Simulation summary

Compound, Symmetry, Case, Functional, Result
carbon in Ga32In4N36, -, -, VASP (PBE+U), transition level referenced to the VBM 0.7991 eV; capture barrier for holes 0.127 eV; log₁₀ of the hole capture rate constant -5.92 cm³/s; radiative electron capture coefficient 0.480 10⁻¹³ cm³/s
Sc2SnC, P63/mmc, (0001) surface, "learned potential, on a structure that it relaxed and DFT didn't", "N adsorption energy from a machine-learned potential (geometry optimized with that potential, not DFT) -2.16 eV"
LuCu2, I4/mmm, -, r²SCAN, net spin moment 0.0 μB per atom
GaOCl (001), P4/nmm, -, "DD-RSH-CAM, with the vacuum from r²SCAN+rVV10", DD-RSH-CAM ionization potential 10.03 eV; electron affinity χ calculated with DD-RSH-CAM 4.02 eV
"lithium-doped CuBr with a dopant concentration of 10^15 cm⁻³, grown at 280 °C and anion share 1", -, -, VASP (PBEsol with hybrid band edges), decimal logarithm of the hole number density per cubic centimetre 15.93; log10 of the compensating charge density in e/cm³ 19.74; supersaturation expressed as a chemical potential difference -0.772 eV
Na2Pt, P6/mmm, -, GGA-PBE, theoretical density 6.89 g/cm3; signed distance to the hull of all other phases (positive above) 51 meV/atom; atomization energy per atom 2.70 eV/atom; D(EF) 0.26 per eV per atom
LiInW2O8, C2/c, -, "r²SCAN+U, scaled to measurement", Mn⁴⁺ ²E emission energy (r2SCAN+U) 1.83 eV
SrRh3B2, P6/mmm, (11-21) surface, GGA-PBE, surface energy σ 1.5 J/m²
"SV⁰ in 3C-SiC with cap C and side Ge and back Sn at (−2, +2, +2)% strain", -, -, VASP (PBE), axial ZFS parameter 1590 MHz; zero-field splitting parameter E 126 MHz; isotropic ¹³C hyperfine coupling constant A_iso at C1 62.1 MHz; dipolar coupling constant b for ¹³C on site C1 15.0 MHz
Th3CN2, Immm, -, GGA-PBE, net spin moment 0.0 μB per atom
PbMg2I6, P-3m1, -, r²SCAN+rVV10, net spin moment 0.0 μB per atom
"GeO2, doped with 10^15.5 cm⁻³ Al, grown at 1000 °C with anion share 1", -, -, HSE (33% exact exchange) with charged-cell correction, acceptor level EA 0.692 eV
BiAlO3 (0001), R-3, -, r²SCAN+D4, surface energy σ 0.1 J/m²
Cs3YAs2O6, P-3m1, -, r²SCAN, volume per atom 21 Å^3/atom
nickeline (NiAs), P6_3/mmc, "(20-21) slab, nonmagnetic calculation", GGA-PBE, surface energy σ 0.8 J/m²
BaMg2Si2 (103), I4/mmm, -, r²SCAN, surface energy σ 0.7 J/m²
Zr3Ni2, Cmmm, -, r²SCAN, volume per atom 18 Å^3/atom
Sr4Ca2Se3Cl6, C2/m, -, r²SCAN+rVV10, ΔHf -2.6 eV/atom
Ba2Ru3ZnP4 (001), P4/nmm, -, r²SCAN+rVV10, surface energy σ 0.9 J/m²
In recoil in GaAs under +2% strain, -, -, VASP (LDA), threshold energy for atomic displacement 9.82 eV; formation energy E_f of the Frenkel pair 4.59 eV; energy barrier for return 0.286 eV; volume change due to lattice relaxation around the pair -1.60 Å^3
UCoSb2, I4/mmm, -, r²SCAN, theoretical density 10.06 g/cm3; signed distance to the hull of all other phases (positive above) 27 meV/atom; atomization energy per atom 4.25 eV/atom; D(EF) 0.54 per eV per atom
Ti2NiPt5, Pmm2, -, r²SCAN, theoretical density 16.09 g/cm3; atomization energy per atom 6.13 eV/atom; D(EF) 0.421 per eV per atom
CoFe2AsTe5, P-1, -, r²SCAN+rVV10, maximum on-site magnetic moment 0.79 Bohr magnetons; magnetisation μ0M 0.06 T; absolute spin polarisation at the Fermi level 99 %; energy advantage of parallel spin alignment over the best alternative arrangement 5 meV per magnetic atom
tin in Al11Ga36In1N48, -, -, "Our DFT code (r²SCAN, Freysoldt)", depth of the transition level between the +1 and −1 charge states -0.658 eV; effective correlation energy U_eff 1.38 eV